C6H6Se6 (No. 14) by rVV10 → direction-averaged hole mass mh (harmonic mean) 1.459 mₑ
Cu2ZnSiS4 (Pc), -1.5% uniaxial strain along [100], other dimensions held by r2SCAN → CBM effective mass 0.25 mₑ
skippenite (Bi2Se2Te) (R-3m) by GFN1-xTB (tight binding) → B0 38 GPa
CuHfN2 (No. 141) by PET-MAD-S 1.6 (machine-learned potential) → wavenumber of the lowest-lying optical phonon at the Brillouin zone centre (negative if imaginary) 77.25 1/cm